Computed values

formula	space group	theory	remark	computed energy gap [eV]	experiment
Bi1 Po3 Tm1	R3m	HSE06	4f levels left out	0.7	-
h-BaTiO3	-	DD-r2SCANH with spin-orbit coupling	-	3.8	BaTiO3 (tetragonal, P4mm): band gap 3.3 eV
Ge2 O7 Sr1 Zr1	C2	HSE06	-	5.8	-
Ta2N	P4/nmm	HSE06	-	0.0	Ta2N (hexagonal, P63/mmc): band gap 0 eV (metallic, no gap)
Mg2 S1 Se2 Zn1	Cmc21	HSE06	-	3.5	-
Au1 Cs3 Sn4	Pmmn	HSE06	-	1.1	-
Ag2 Al1 B1 S4	I-4	G0W0 with spin-orbit coupling	-	3.4	-
Al2 Mg2 S5	P-3m1	DD-RSH-CAM	-	3.7	-
Bi8 O32 Sb7 V1	P-1	r2SCAN	-	2.0	-
6-MnP4	P-1	HSE06	-	1.6	band gap 0.54 eV (triclinic 6-layer (6L), single crystal, 300 to 420 K, thermal gap, twice the resistivity activation energy, resistivity vs temperature)
Na1 O8 Ta3	Ibam	HSE06	-	4.3	-
Cu3 La2 Pd4	C2/m	r2SCAN	-	0.0	-
Ba2Ga6O11	Pnnm	HSE06	-	4.5	-
As1 K1 Na2 O4	I-42m	r2SCAN	-	4.4	-
As1 S1 Se1	C2/m	r2SCAN	-	0.5	-
Ca7 K1 Se16 Sn4	C2/m	HSEsol	-	0.0	-